formula & symmetry & theory & calculated E_g^dir [eV] & median photon energy of the optical transitions [eV] \\
\hline
tetragonal Y2SiCrO8 & #82 & revPBE0 & 2.834 & 8.626 \\